Calculations on the gas-phase reaction AsBr2 → AsBr + Br with ωB97M(2)//PBE0-D3(BJ) yield a bond dissociation enthalpy, ΔH_298 of 250.7 kJ/mol.

With PBE0-D3(BJ), we obtain for the gas-phase reaction GeH3(NMe2) → GeH3 + NMe2 (remark: not checked against measurements) a bond dissociation enthalpy, ΔH_298 of 282.4 kJ/mol and an entropy change of the reaction at 298 K and 1 bar of 173 J/(mol K).